crystal & space group & case & theory & calculated band gap Eg [eV] & expt. \\
\hline
In3Ni2Zr & P6/mmm, #191 & - & DFT (r2SCAN) & 0.00 & - \\
MgSe2Te3Zn4 & R3m, #160 & -1% uniaxial strain along [11-20] & hybrid DFT (HSE06) & 1.57 & - \\
Pt4RhV3 & Amm2, #38 & at 12 GPa & vdW-DF-cx & 0.00 & - \\
Co2GeRu2Si & P4mm, #99 & on the lattice of Co2Ni2GeSi & DFT (PBEsol) & 0.00 & - \\
rock-salt thallium chloride & - & +1% biaxial strain in the (110) plane & AM05 & 2.43 & unstrained TlCl (Pm-3m): band gap = 3.22 eV (indirect) \\
Ag2CdSiSe2Te2 & Fmm2 & +2% biaxial strain in the (001) plane & TM & 0.22 & - \\
Ti3Si5Ge & C2 & -0.75% uniaxial strain along [100] & DFT (r2SCAN) & 0.00 & - \\
Cu2Pd4SiY & R-3m, #166 & -1.5% biaxial strain in the (0001) plane & hybrid DFT (HSE06) & 0.00 & - \\